DFT results

monoclinic ordered CuIn0.75Ga0.25O2 (space group P2/m, no. 10), +2% uniaxial strain along [100] / DFT-PBEsol / distance from Ga to its farthest first-shell neighbor 2.063 Å / average strain perpendicular to the loading direction -0.509 %
monoclinic LiGaS2 (space group P2_1, no. 4), +2.4% uniaxial strain along [100] / DFT-PBEsol / distance from Ga to its farthest first-shell neighbor 2.400 Å / average strain perpendicular to the loading direction -0.751 %
Ga5AlP6 (space group C222), -1.2% biaxial strain in the (001) plane / DFT-r2SCAN / distance from Ga to its farthest first-shell neighbor 2.353 Å / strain along the (001) plane normal 1.040 %
orthorhombic ordered In0.75Al0.125Ga0.125S (space group Amm2, no. 38), +2.4% biaxial strain in the (010) plane / DFT-r2SCAN / distance from Ga to its farthest first-shell neighbor 2.309 Å / strain along the (010) plane normal -2.542 %
orthorhombic AlGa2N3 (space group Imm2, no. 44) / DFT-PBEsol / distance from Ga to its farthest first-shell neighbor 1.954 Å
monoclinic GaAl2B3N6 (space group Cm, no. 8), -1.5% uniaxial strain along [100] / DFT-PBEsol / distance from Ga to its farthest first-shell neighbor 1.884 Å / average strain perpendicular to the loading direction 0.325 %
monoclinic ordered Ga0.5Al0.5BN2 (space group Cm, no. 8), -1% biaxial strain in the (100) plane / DFT-r2SCAN / distance from Ga to its farthest first-shell neighbor 1.920 Å / strain along the (100) plane normal 0.490 %
InGaNAs (space group Pm), +1% uniaxial strain along [010] / DFT-PBEsol / distance from Ga to its farthest first-shell neighbor 2.147 Å / average strain perpendicular to the loading direction -0.260 %
monoclinic ordered Ga0.875Al0.125As (space group Cm, no. 8), -1% biaxial strain in the (100) plane / DFT-PBE / distance from Ga to its farthest first-shell neighbor 2.496 Å / strain along the (100) plane normal 0.466 %
monoclinic In4Ga2As3Sb3 (space group C2, no. 5), +2.4% uniaxial strain along [001] / DFT-r2SCAN / distance from Ga to its farthest first-shell neighbor 2.676 Å / average strain perpendicular to the loading direction -0.716 %
monoclinic ordered Ga0.75Al0.25P (space group Cm, no. 8), -1% biaxial strain in the (010) plane / DFT-r2SCAN / distance from Ga to its farthest first-shell neighbor 2.358 Å / strain along the (010) plane normal 0.560 %
orthorhombic Fe2Ga (space group Cmmm, no. 65), at 3 GPa / DFT-PBEsol / distance from Ga to its farthest first-shell neighbor 2.635 Å / volumetric strain -1.701 %
monoclinic ScGaInAlO6 (space group Cm, no. 8), +0.8% uniaxial strain along [010] / DFT-PBEsol / distance from Ga to its farthest first-shell neighbor 1.856 Å / average strain perpendicular to the loading direction -0.246 %
alpha-Ga4GeO8, +2% biaxial strain in the (010) plane / DFT-PBEsol / distance from Ga to its farthest first-shell neighbor 2.138 Å / strain along the (010) plane normal -1.168 %
monoclinic ordered Ga0.5Al0.5P (space group Cm, no. 8), +1% biaxial strain in the (010) plane / DFT-PBE / distance from Ga to its farthest first-shell neighbor 2.413 Å / strain along the (010) plane normal -0.545 %
monoclinic In2Ga4P5As (space group Cm, no. 8), -1.2% uniaxial strain along [100] / DFT-PBEsol / distance from Ga to its farthest first-shell neighbor 2.415 Å / average strain perpendicular to the loading direction 0.301 %
monoclinic Fe2GaP (space group P2_1, no. 4), +4.5% biaxial strain in the (001) plane / DFT-PBEsol / distance from Ga to its farthest first-shell neighbor 2.926 Å / strain along the (001) plane normal -3.597 %
orthorhombic Ga5AlP3As3 (space group Pmm2, no. 25), -1% uniaxial strain along [001] / DFT-PBEsol / distance from Ga to its farthest first-shell neighbor 2.433 Å / average strain perpendicular to the loading direction 0.318 %
monoclinic GaAlO3 (space group Cm, no. 8), +2% uniaxial strain along [001] / DFT-PBEsol / distance from Ga to its farthest first-shell neighbor 2.054 Å / average strain perpendicular to the loading direction -0.688 %
orthorhombic ordered In0.5Ga0.5Se (space group I222, no. 23), -1% uniaxial strain along [010] / DFT-PBEsol / distance from Ga to its farthest first-shell neighbor 3.378 Å / average strain perpendicular to the loading direction 0.227 %
GaAlN2 (space group Pm), +1.2% biaxial strain in the (010) plane / DFT-PBEsol / distance from Ga to its farthest first-shell neighbor 1.975 Å / strain along the (010) plane normal -0.714 %
triclinic In2Ga4ScAlSe12 (space group P1, no. 1), -0.75% biaxial strain in the (010) plane / DFT-PBEsol / distance from Ga to its farthest first-shell neighbor 2.880 Å / strain along the (010) plane normal 1.158 %
monoclinic In5GaAs6 (space group Pm, no. 6), -1.5% biaxial strain in the (010) plane / DFT-PBE / distance from Ga to its farthest first-shell neighbor 2.568 Å / strain along the (010) plane normal 1.155 %
Al3GaO6 (space group Cm), -4.5% biaxial strain in the (010) plane / DFT-PBEsol / distance from Ga to its farthest first-shell neighbor 2.045 Å / strain along the (010) plane normal 2.928 %